Task: estimate the r2SCAN+U result for Cr3LiO8Te (R3m, rhombohedral) (remark: the magnetic order is undecided).
Answer: magnetic moment per atom 0.23 μB/atom

Q: What does r2SCAN give for LiMg2AlF8 (Cmm2)?
A: The magnetic moment per atom is 0.00 μB/atom.